{"formula": "Ni at the (112̄2)[11̄00] symmetric tilt grain boundary in hcp Ru", "case": "1.06 solute atoms per nm²", "xc": "r2SCAN", "remark": "this method missed its lab check", "segregation energy at the most favorable segregation site, referenced to the lowest-energy bulk Ru site (negative means segregation is favorable) [eV]": -0.17}